## hexagonal TbAuSn (space group P6₃mc)
r2SCAN results
K0: 87 GPa

## monoclinic K₃AuHg₂Pb₂ (space group C2/m)
r²SCAN+rVV10 results
K0: 19 GPa

## CsAuI2 (space group I-42m)
r²SCAN+rVV10 results
K0: 11 GPa

## ErB3O6 (space group R3)
PBE results
K0: 164 GPa

## PbIr2Se3 (space group P21)
r²SCAN+rVV10 results
K0: 140 GPa

## orthorhombic Nd₂Co₂SiC (space group Immm)
PBE results
K0: 113 GPa

## trigonal Nb₄Al₄Si₂C₉ (space group P3̄m1)
r2SCAN results
K0: 232 GPa

## rhombohedral Li₂Hf₂As₃ (space group R3̄m)
r2SCAN results
K0: 78 GPa

## Ni2Ga3 (space group P-3m1)
PBE results
K0: 123 GPa

## LiScS2 (space group C2)
r2SCAN results
K0: 65 GPa

## GdCrAlB6 (space group Imm2)
PBE results
K0: 202 GPa

## tetragonal RbRu₂GeAs (space group I4mm)
r2SCAN results
K0: 40 GPa

## orthorhombic BaFe₂S₃ (space group Amm2)
r²SCAN+rVV10 results
K0: 45 GPa

## tetragonal GeTe₂ (space group P4₂/nmc)
r²SCAN+rVV10 results
K0: 30 GPa

## orthorhombic BaDy₂NiO₅ (space group Immm)
PBE results
K0: 134 GPa

## hexagonal CaNiIr₄ (space group P6̄m2)
r2SCAN results
K0: 214 GPa

## rhombohedral Eu₂AsI (space group R3̄m)
r2SCAN results
K0: 30 GPa

## orthorhombic NaNbB₄ (space group Cmmm)
PBE results
K0: 160 GPa

## tetragonal FePaO₄ (space group I4₁/amd)
r²SCAN+U results
K0: 199 GPa

## CuAu2TaTe4 (space group P-42m)
r²SCAN+rVV10 results
K0: 35 GPa

## Y3Ni (space group Pnma)
PBE results
K0: 51 GPa

## rhombohedral K₃Au₃As₂ (space group R3̄m)
r²SCAN+rVV10 results
K0: 29 GPa

## cubic MgSc₂S₄ (space group Fd3̄m)
r2SCAN results
K0: 76 GPa

## La3Tl (space group Pm-3m)
r2SCAN results
K0: 36 GPa